With r²SCAN+rVV10, we obtain for the P21/c monoclinic phase of Hf₀.₅Zr₀.₅O₂ with Ga dopants at 6.25% of cation sites and charge-neutralizing O vacancies at 1.56% of sites (-1% biaxial strain relative to the polar phase's (111) plane, lowest-energy orientation for this phase, one Hf₁₅Zr₁₅Ga₂O₆₃ SQS cell) (remark: not checked against measurements; the monoclinic phase is strongly distorted) a total energy relative to the ferroelectric orthorhombic (Pca2_1) film of 5.9 meV per formula unit.
With HSE06 on r²SCAN+rVV10 geometries, we obtain for Al:HfO₂ in the non-polar Pbcn phase, with Al on 6.25% of cation sites and compensating V_O on 1.56% of O sites (0% biaxial strain relative to the polar phase's (001) plane, lowest-energy orientation for this phase, one Hf₃₀Al₂O₆₃ SQS cell) (remark: not checked against measurements) a total energy relative to the ferroelectric orthorhombic (Pca2_1) film of 8.1 meV per formula unit.
With DFT-LDA, we obtain for Hf₀.₅Zr₀.₅O₂:Y (Pca2₁, 6.25% cation-site substitution, 1.56% of O sites vacant for charge balance) (0% biaxial strain relative to the polar phase's (111) plane, lowest-energy orientation for this phase, one Hf₁₅Zr₁₅Y₂O₆₃ SQS cell) (remark: not checked against measurements) a total energy relative to the ferroelectric orthorhombic (Pca2_1) film of 0.0 meV per formula unit.
With r²SCAN+rVV10, we obtain for tetragonal P42/nmc HfO₂ with Ti substituting 6.25% of the cations (+3% biaxial strain relative to the polar phase's (111) plane, lowest-energy orientation for this phase, one Hf₃₀Ti₂O₆₄ SQS cell) (remark: this method missed its lab check; the tetragonal cell is distorted, and is tetragonal only on average) a total energy relative to the ferroelectric orthorhombic (Pca2_1) film of 18.4 meV per formula unit.
With DFT-LDA, we obtain for vacancy-compensated Sr-doped HfO₂ in the antipolar Pbca structure, 3.12% Sr on cation sites, 1.56% V_O on O sites (+1% biaxial strain relative to the polar phase's (111) plane, lowest-energy orientation for this phase, one Hf₃₁SrO₆₃ SQS cell) (remark: not checked against measurements) a total energy relative to the ferroelectric orthorhombic (Pca2_1) film of -11.8 meV per formula unit.
With GGA-PBEsol, we obtain for antipolar orthorhombic Pbca HfO₂ (in-plane lattice fixed to the polar phase's (111) plane at -3% biaxial strain, most stable orientation of this phase) (remark: not checked against measurements) a total energy relative to the ferroelectric orthorhombic (Pca2_1) film of -25.8 meV per formula unit.
Calculations on Hf₀.₅Zr₀.₅O₂:Sc (Pca2₁, 6.25% cation-site substitution, 1.56% of O sites vacant for charge balance) (-2% biaxial strain relative to the polar phase's (111) plane, lowest-energy orientation for this phase, one Hf₁₅Zr₁₅Sc₂O₆₃ SQS cell) with r²SCAN (remark: not checked against measurements) yield a total energy relative to the ferroelectric orthorhombic (Pca2_1) film of -1.1 meV per formula unit.
Calculations on tetragonal P42/nmc ZrO₂ with Ti substituting 6.25% of the cations (-3% biaxial strain relative to the polar phase's (111) plane, lowest-energy orientation for this phase, one Zr₃₀Ti₂O₆₄ SQS cell) with r²SCAN (remark: the same calculation in r2SCAN+rVV10 missed its lab check; the tetragonal cell is distorted, and is tetragonal only on average) yield a total energy relative to the ferroelectric orthorhombic (Pca2_1) film of -43.3 meV per formula unit.
Calculations on the P21/c monoclinic phase of ZrO₂ with Ba dopants at 3.12% of cation sites and charge-neutralizing O vacancies at 1.56% of sites (+2% biaxial strain relative to the polar phase's (111) plane, lowest-energy orientation for this phase, one Zr₃₁BaO₆₃ SQS cell) with r²SCAN+rVV10 (remark: not checked against measurements) yield a total energy relative to the ferroelectric orthorhombic (Pca2_1) film of -8.9 meV per formula unit.
With GGA-PBEsol, we obtain for t-HfO₂:Ca (P42/nmc) with 3.12% Ca on the cation sublattice and 1.56% charge-compensating V_O on the O sublattice (-2% biaxial strain relative to the polar phase's (001) plane, lowest-energy orientation for this phase, one Hf₃₁CaO₆₃ SQS cell) (remark: the same calculation in r2SCAN+rVV10 missed its lab check) a total energy relative to the ferroelectric orthorhombic (Pca2_1) film of 51.0 meV per formula unit.
With r²SCAN, we obtain for polar orthorhombic (Pca21) Hf0.5Zr0.5O2 with La on 6.25% of the cation sites and compensating vacancies on 1.56% of the O sites (clamped to the polar phase's (111) plane at 0% biaxial strain, in its own lowest orientation, one quasi-random Hf15Zr15La2O63 cell) (remark: not checked against measurements) a total energy relative to the ferroelectric orthorhombic (Pca2_1) film of 0.0 meV per formula unit.
Calculations on ZrO₂:Ca (Pca2₁, 3.12% cation-site substitution, 1.56% of O sites vacant for charge balance) (+1% biaxial strain relative to the polar phase's (001) plane, lowest-energy orientation for this phase, one Zr₃₁CaO₆₃ SQS cell) with GGA-PBEsol (remark: not checked against measurements) yield a total energy relative to the ferroelectric orthorhombic (Pca2_1) film of -5.1 meV per formula unit.